{"compound": "triclinic Ni5Se4O12Cl2", "space_group": "P-1", "method": "HSE06 hybrid DFT", "calculated bandgap [eV]": 4.18}